- ferroelectric o-phase (Pca21) Hf0.5Zr0.5O2 (001) layer between two grounded N-terminated TiN (111) contacts, 8 cation planes thick, ordered alloy, rock-salt TiN strained to fit the film, abrupt single-domain model, polarization counted from cubic fluorite, with 1/2 O added and 1/2 H added for each outermost cation at its top interface, polarized away from the top interface: LDA on r2SCAN+rVV10 geometries (remark: not checked against measurements; an electrode reconstructed; an electrode reconstructed in the reference capacitor) top-interface CBO shift from the stoichiometric-interface value 0.52 eV
- a shorted capacitor of polar (Pca21) Hf0.5Zr0.5O2 (001) between Ta-ended TaN(111) electrodes, 8 cation planes thick, ordered alloy, rock-salt TaN strained to fit the film, abrupt single-domain model, polarization counted from cubic fluorite, with 1 O removed for each outermost cation at its top interface, polarized toward the top interface: TASK on r2SCAN+rVV10 geometries (remark: not checked against measurements; an electrode reconstructed; an electrode reconstructed in the reference capacitor) top-interface CBO shift from the stoichiometric-interface value -1.60 eV
- ferroelectric o-phase (Pca21) ZrO2 (001) layer between two grounded Ti-terminated TiN (111) contacts, 8 cation planes thick, rock-salt TiN strained to fit the film, abrupt single-domain model, polarization counted from cubic fluorite, with 1/2 H added for each outermost cation at its top interface, polarized away from the top interface: TASK on r2SCAN+rVV10 geometries (remark: not checked against measurements; a band edge is near the Fermi level in r2SCAN+rVV10, so carriers may spill into the film; electrons in the film probably pin an interface's barrier; a band edge is near the Fermi level in r2SCAN+rVV10, so carriers may spill into the film in the reference capacitor; electrons in the film probably pin an interface's barrier in the reference capacitor) top-interface CBO shift from the stoichiometric-interface value -0.15 eV
- Mo(110)/w-Al0.67Sc0.33N(0001)/Mo(110) capacitor in short circuit, 8 cation planes thick, ordered alloy with zigzag chains of the rarer cation, bcc Mo strained to fit the film, abrupt single-domain model, with 1 N removed and 1 O added for each outermost cation at its top interface, polarized toward the top interface: RPBE on r2SCAN+rVV10 geometries (remark: not checked against measurements) top-interface CBO shift from the stoichiometric-interface value -0.50 eV
- short-circuited TiN(111)/AlN(0001)/TiN(111) capacitor with a wurtzite film and Ti-terminated electrodes, 8 cation planes thick, rock-salt TiN strained to fit the film, abrupt single-domain model, with 1 N added for each outermost cation at its top interface, polarized away from the top interface: PBEsol on r2SCAN+rVV10 geometries (remark: not checked against measurements; an electrode reconstructed; sensitive to spin in the reference capacitor) top-interface CBO shift from the stoichiometric-interface value 1.53 eV
- Ru/o-ZrO2/Ru stack in short circuit ((111)-oriented Pca2_1 film, (0001)-oriented metal), 6 cation planes thick, hcp Ru strained to fit the film, abrupt single-domain model, polarization counted from cubic fluorite, with 1/2 N added for each outermost cation at its top interface, polarized away from the top interface: RPBE on r2SCAN+rVV10 geometries (remark: not checked against measurements) top-interface CBO shift from the stoichiometric-interface value 0.25 eV
- short-circuited Pt(001)/BaTiO3(001)/Pt(001) capacitor with a tetragonal P4mm film, 17-cation-plane film, TiO2-ended, fcc Pt epitaxially strained to the film, abrupt interfaces, one polar domain, outermost cation layer at the top interface 100 % Sn, positive bound charge at the top interface: RPBE on r2SCAN+rVV10 geometries (remark: not checked against measurements; carriers spilled into the film in r2SCAN+rVV10, so barriers and fields reflect a pinned band edge, not the interface in the reference capacitor) top-interface CBO shift from the stoichiometric-interface value 1.68 eV
- Mo/o-ZrO2/Mo stack in short circuit ((001)-oriented Pca2_1 film, (110)-oriented metal), 8 cation planes thick, bcc Mo strained to fit the film, abrupt single-domain model, polarization counted from cubic fluorite, with 1/2 N added for each outermost cation at its top interface, polarized away from the top interface: TASK on r2SCAN+rVV10 geometries (remark: not checked against measurements) top-interface CBO shift from the stoichiometric-interface value 0.12 eV